First-principles data

CdLiRbO2 [C2/m]
functional: HISS
calculated bandgap energy: 3.33 eV

Sc4N2O3 [C2/m]
functional: GGA-PBEsol
calculated bandgap energy: 1.87 eV

TiHfSe2Te2 [P2/m], +2% [010] uniaxial strain, lateral dimensions fixed
functional: HSE06+D3(BJ)
calculated bandgap energy: 0.00 eV

MoNb2Ti [F-43m]
functional: MS0
calculated bandgap energy: 0.00 eV